VMoC (P3m1), Re substituting for Mo, 16.7% Re by SOGGA11 → electronic density of states near the Fermi level (within about 0.4 eV) 0.526 states/eV per atom
Zr2RhAu6 (C2/m), (001) facet, t_film = 12.5 Å by LDA → electronic density of states near the Fermi level (within about 0.2 eV) 0.537 states/eV per atom